Calculated properties

| compound | system | functional | remark | result |
|---|---|---|---|---|
| inverse perovskite La₃InN | crystal structure from r2SCAN | r2SCAN | without dispersion, so weakly bound layers or chains may lie too far apart | Fermi velocity averaged over the Fermi surface 4.81 ×10⁵ m/s |
| α-Al₂O₃ | P(O) center, μ_tot(q = +1) = 0 μB, μ_tot(q = 0) = 1 μB | HISS | a lower electronic state was found; one vibration describes it poorly; such values missed their lab check | Huang–Rhys factor S for relaxation in charge state +1 from the geometry of charge state 0 30; effective phonon energy at charge +1, +1/0 configuration coordinate 65 meV; Huang–Rhys factor S for relaxation in charge state 0 from the geometry of charge state +1 67; effective phonon energy at charge 0, +1/0 configuration coordinate 48 meV; emission FWHM at 0 K for electron capture in charge state +1 0.84 eV; emission linewidth at 0 K for hole capture by the 0 charge state 0.56 eV |
| amorphous InGaZnO₄ generated with a cooling rate of 3 K/ps | Zn atom (bonded to 4 O at 1.99 to 2.14 Å), melt-quench model no. 2, without defects | HSE06 on r2SCAN geometries | such values missed their lab check; a learned potential made the glass | C_Q(⁶⁷Zn) -7.1 MHz |
| Si(111), with one CH3 on each top Si atom | etch step (*Si)3Si(CH3) + H2O(g) → (*Si)3Si(OH) + CH4(g) (H2O replacing CH3), 1.15 nm^2 surface supercell | transition-state theory on r2SCAN+rVV10 | this method missed its lab check on barriers | base-10 logarithm of the forward rate per unoccupied site in s⁻¹, from the gas at 1 Torr, 25 °C -40.9; base-10 logarithm of the forward rate per unoccupied site in s⁻¹, from the gas at 1 Torr, 250 °C -22.5; base-10 logarithm of the forward rate per unoccupied site in s⁻¹, from the gas at 1 Torr, 600 °C -12.5; log10 of the first-order rate constant in s⁻¹ for reaction of the adsorbed reactant at 25 °C -34.3 |
| F-43m SiGe containing 8.7×10²⁰ cm⁻³ of Al_Si defects (3.7% of Si sites) | long-range-ordered alloy, regularly spaced neutral dopants, constrained to the pristine r2SCAN cell, no SO coupling | r2SCAN | not checked against measurements | hole Fermi energy measured down from the top of the valence band 0.317 eV; distance of the Fermi level below the bottom of the conduction band 1.025 eV |
| clean molybdenum (110) surface | Mo(CO)6 adsorbed on a full inhibitor layer of 1-octanethiol (bound by OctSH → C8H17S* + ½ H2; 5.9 per nm²), simulation cell cross-section 1.54 nm² | transition-state theory on optB88-vdW//r2SCAN+rVV10 | not checked against measurements; with estimated vibrations | log10 of the molecular desorption rate constant in s⁻¹ at 150 °C 11.9; log10 of the molecular desorption rate constant in s⁻¹ at 250 °C 12.8 |
| a-SiO₂ with an OH site density of 4.1 sites/nm² | reaction O-H* + Ru(acac)2(CO)2 → O-Ru(acac)(CO)2* + Hacac (Ru(acac)2(CO)2 = bis(acetylacetonato)dicarbonylruthenium) at a full inhibitor layer of bis(dimethylamino)dimethylsilane (bound by SiMe2(NMe2)2 + H* → SiC4H12N* + C2H7N; 2.1 per nm²), simulation cell cross-section 1.45 nm² | ωB97M-V//r2SCAN+rVV10 | not checked against measurements; a structure isn't fully relaxed; one patch of a glass that a learned potential made; the slab has a lower form; the top may be a constrained point on the way into the layer | ETS − E(separated reactants) 1.24 eV; change in transition-state energy on inhibition, inhibited minus uninhibited, most favourable site on each surface 1.47 eV |
| clean copper (111) surface | reaction SiMe3(NEt2) → C7H18NSi* + H* (by C-H scission; SiMe3(NEt2) = (diethylamino)trimethylsilane), simulation cell cross-section 0.88 nm² | optB88-vdW//r2SCAN+rVV10 | not checked against measurements | energy of the adsorbed products relative to the separated reactants -0.21 eV |